DFT results

HSE06 hybrid DFT gives a (11-20)-oriented PtRbCsC2 surface [P3m1, No. 156] (film thickness 8.2 Å) an ionization potential (IP) of 2.63 eV.
r2SCAN meta-GGA predicts that Hf incorporated on the Ca sublattice (HfCa) in Al9LaCa2 [R-3m, No. 166] (on 1 of 8 sublattice sites) has an a-axis lattice constant of 5.627 Å, a cell length c of 26.48 Å, an average distance from the impurity site to the 16 nearest atoms of 3.282 Å and a ΔV_atom/V_atom of -1.585 %.
r2SCAN meta-GGA gives PdCoPt6Fe8 [P-1, No. 2] a highest spin moment of any atom of 3.339 μB.
HSE06 hybrid DFT predicts that Mg substituting for Ta in TaCr2 [Fd-3m] (1 in 8) has an average DOS within approximately ±0.4 eV of the Fermi level of 0.463 states/eV per atom.
r2SCAN meta-GGA predicts that a (110) thin film of AgZr2Hf (roughly 9 Å in thickness, outermost Zr sites occupied by Ti) has an average DOS within approximately ±0.2 eV of the Fermi level of 0.904 states/eV per atom, a spin polarization near the Fermi level of 41.14 % and a highest spin moment of any atom of 1.377 μB.
HISS predicts that a (10-10)-oriented PdMnS2 surface [R-3m, No. 166] (film thickness 4.5 Å) (remark: doubtful: this k-mesh is coarse for a metal) has an electron work function of 4.99 eV.
DFT (PBEsol) predicts that Ti incorporated on the Al sublattice (TiAl) in full-Heusler AlFeCo2 (on 1 of 8 sublattice sites) has a ΔE_sub of 0.45 eV.
DFT (PBEsol) predicts that the (100) surface of Ga5P4As [I-4m2] (5.8 Å film) has a conduction band minimum below the vacuum level of 5.05 eV.
SG4 predicts that a neutral Zr antisite on the Sn site (ZrSn) (site 1 of 2) in Sn2TaZrS8 [P2/m, No. 10] (supercell size: 24 atoms, reference: pure elements) (remark: doubtful: it includes the strain energy of another functional's geometry) has a ΔEf of -2.62 eV.
rVV10 gives Ti2Mo2HfS5Se5 [Cm, No. 8] a mean atomic volume of 21.3 Å³ per atom.
HSE06 hybrid DFT gives a (0 1 0)-oriented Ni3TlO6 surface [C2/m, No. 12] (film thickness 12.7 Å) an ionization potential (IP) of 6.42 eV.
mBEEF predicts that a (0 0 1)-oriented Ag2Ca3Ba2 surface [C2/m, No. 12] (film thickness 8.8 Å) (remark: doubtful: it includes the strain energy of another functional's geometry) has a surface energy γ of 0.47 J m⁻².
rev-vdW-DF2 predicts that BiPdBaSb [Cmcm, No. 63] has a calculated band gap of 0.00 eV.
DFT (PBEsol) predicts that a neutral H interstitial in Sc5AlN6 [Cmmm] (24-atom cell, from the pure elements) has a ΔEf of 0.79 eV.
HSE06 hybrid DFT gives a neutral Mn vacancy defect (VMn) (12-fold site) in Mn12Ti [C2/m, No. 12] (Ti-rich limit, 26-atom supercell) (remark: doubtful: it includes the strain energy of another functional's geometry) a ΔEf of 1.90 eV.
B1WC predicts that Cd4OSe2S [Pc, No. 7] has a calculated band gap of 1.32 eV.